Crystal	Method	Remark	Energy of the substitutional Mn above the most stable state of Mn there [eV]	Energy of the pair of substitutional Mn and a vacancy on Cu sites above the most stable state of Mn there [eV]
Mn diffusion along the Σ11 (113)[1-10] symmetric tilt grain boundary in fcc Cu	DFT-PBEsol	the same calculation in r2SCAN missed its lab check	0.00	0.96